First-principles data

With r²SCAN, we obtain for the (110) surface of SiS in Pnma a γ_surf of 0.12 J/m².

Calculations on F8 Li2 Ni3 in #12 (temperature: 300, mass of: Ni, mass: 7.0) with Boltzmann equation in r2SCAN, with Ni's mass set to 7 yield a mean relative phonon linewidth at room temperature (BTE, r2SCAN, one element's mass changed) of 1.74 %, a coherence fraction κ_C/(κ_P + κ_C) at room temperature from r2SCAN BTE calculations with one element's mass modified of 3.79 %, a relative weight of four-phonon processes in the scattering of heat-conducting phonons at room temperature after changing the mass of one atomic species (r2SCAN Boltzmann transport) of 8.5 % and a phonon mean free path at 50% cumulative lattice thermal conductivity at room temperature (BTE, r2SCAN, one element's mass changed) of 31.6 nm.

Calculations on Cu2 In1 Pa1 in #225 with GGA-PBEsol yield an electrical resistivity due to phonon scattering at room temperature along the least resistive direction, with spin-orbit interaction of 19.45 μΩ cm, a ratio of the largest to the smallest principal resistivity with spin-orbit coupling (SOC) of 1.00, a phonon contribution to the resistivity at 77 K (Ziman formula, spin-orbit effects included) of 3.98 μΩ cm, a phonon-limited (1/ρ)(dρ/dT) at room temperature (with SOC) of 0.345 % per K, a Drude scattering time τ at room temperature (with SOC) of 18.6 fs and an unscreened plasma energy ħω_p (PBEsol, spin-orbit interaction included) of 3.68 eV.

With HSE, we obtain for Sr2Mn3O8 in C2/m an ω_max(Γ) in HSE06 without LO-TO splitting of 687 1/cm, a maximum IR mode intensity calculated with HSE06 of 1601 km/mol per formula unit, a total IR intensity per unit volume (HSE06) of 75.74 km/mol per Å³ and a HSE06 intensity of the strongest IR band as a share of the total IR intensity of 13 %.